Calculations on the sulfur–vacancy pair in diamond-cubic germanium (trigonal C_3v center with net charge -2, cell parameters taken from experiment) with RPBE yield an average S–Ge bond length (3 bonds of the defect S, 64-site supercell, single k-point) of 2.433 Å.